Simulation summary

| formula | space group | case | theory | specific surface energy [J/m2] |
|---|---|---|---|---|
| barium tetrathiophosphate (Ba3P2S8) | No. 164 | (10-10) face | DFT (r2SCAN) | 0.3 |
| Sc2FeSi2 | C2/m | (20-1) surface | DFT (r2SCAN) | 1.3 |
| Al2CS(0001) slab | No. 164 | - | DFT (r2SCAN) | 0.0 |
| La2ReO5(101) slab | No. 87 | - | DFT (r2SCAN) | 1.0 |